Calculated properties

We ran DFT (r2SCAN) on He in an interstitial position (Heᵢ) in NbAl₃ [I4/mmm] (p(He) = 1 bar, compound formation neglected) (remark: not checked against measurements) and found that its log10 of the solubility in He atoms per host atom (100 °C) is -60.0, its log10 of the solubility in He atoms per host atom (400 °C) is -36.3 and its log10 of the solubility in He atoms per host atom (800 °C) is -25.2.